According to r2SCAN+rVV10, KGa3 (space group I-4m2) has a compression modulus of 42 GPa.

At the r2SCAN meta-GGA level, Mg2HgTe3 (space group Cc) shows a phonon MFP at 50% of cumulative κ_L at 300 K from the Boltzmann transport equation with r2SCAN of 116.4 nm, a mean κ_lat at 300 K with no phonon–isotope scattering (r2SCAN phonon BTE) of 1.37 W/mK and a four-phonon scattering fraction for heat-carrying modes at 300 K from the Boltzmann transport equation with r2SCAN of 21.9 %.

At the AMSET without the carriers' screening of phonons (r2SCAN's bands fitted to HSE06's, with spin-orbit coupling) level, Cs2PtS2 (space group Immm) shows a μ_n at 600 K from AMSET of 2 cm²/(V s), a maximum n-type power factor at 600 K (AMSET) of 10.6 μW/(cm K²), a Seebeck coefficient calculated with AMSET at 600 K and an electron concentration of 10¹⁹ cm⁻³ of -574 uV/K, a peak n-type ZT at 600 K with an assumed lattice thermal conductivity of 0.49, an electron mobility μ_e at 600 K along the second-highest-mobility axis (AMSET) of 1 cm²/(V s) and a polar optical phonon scattering rate of electrons in the pure crystal at 600 K of 561.3 per ps.

According to r2SCAN+rVV10, a (10-13)-oriented surface of LiSn2Te3 (space group P-3m1) has a surface energy γ of 0.4 J m-2.

According to r2SCAN meta-GGA, Sc2InN (space group P63/mmc) has a transport spin polarization (negative if minority spins dominate) of 0.00 %, a min. plasma freq. over all directions of 1.88 eV, a max. eigenvalue of the ω_p tensor of 5.01 eV, a ρλ product of 13.6 10⁻¹⁶ Ω m², a product of bulk resistivity and mean free path along the most favourable axis of 9.9 10⁻¹⁶ Ω m² and a resistivity times electron mean free path along the axis where the product is largest of 54.0 10⁻¹⁶ Ω m².

At the r2SCANh level, BaTe3 (space group P-421m) shows a low-frequency dielectric constant of 18.

At the r2SCAN+U+rVV10 level, TlMn2Cl6 (space group P-31m) (temperature: 300) (remark: without scattering by spins) shows a largest principal value of the r2SCAN+U BTE lattice thermal conductivity tensor at 300 K of 0.66 W/mK, an average lattice thermal conductivity of the isotopically pure crystal at 300 K (BTE, r2SCAN+U) of 0.54 W/mK, a BTE-calculated LTC along the a axis at 300 K using r2SCAN+U of 0.66 W/mK, a b-axis lattice thermal conductivity κ_l at T = 300 K from Boltzmann transport theory at the r²SCAN+U level of 0.66 W/mK and a lattice thermal conductivity along the c axis at 300 K (BTE, r2SCAN+U) of 0.31 W/mK.

At the Boltzmann equation in the hybrid HSE06 level, CaVO2 (space group C2/m) (temperature: 300) (remark: without scattering by spins) shows an average lattice thermal conductivity at 300 K (HSE06) of 18.9 W/mK, a lattice thermal conductivity along the least conductive direction at 300 K (BTE, HSE06) of 15.74 W/mK and a ratio of κ_L along the most conductive direction to that along the least conductive at 300 K (Boltzmann transport, HSE06) of 1.42.